First-principles data

amorphous TiO2 with 4.1 OH per nm², reaction O-H* + MoO2Cl2 → O-MoO2Cl* + HCl at a full inhibitor layer of butanethiol (bound by BuSH + OH* → C4H9S* + H2O; 2.7 per nm²), 1.46 nm² cell | rev-vdW-DF2//r2SCAN+rVV10 (remark: not checked against measurements; one patch of a glass that a learned potential made; other bonds change too; the separated products may be too high) | E(separated products) − E(separated reactants) -0.33 eV